compound	symmetry	case	method	density of states within about 0.2 eV of the Fermi level [states/eV per atom]	energy relative to the unstrained cell [meV/atom]	mean in-plane stress, positive in tension [GPa]
A15 Mo3Sn	Pm-3n	-3% biaxial strain in the (001) plane	r²SCAN	0.550	47.57	-16.29